DFT results

Mn(NO$_{3}$)$_{2}$ (manganese dinitrate) (space group Pa-3, no. 205) was studied in r2SCAN+U, where its root-mean-square displacement of Mn along one axis at 298 K equals 0.139 Å, its root-mean-square displacement of N along one axis at 298 K equals 0.131 Å and its root-mean-square displacement of O along one axis at 298 K equals 0.161 Å.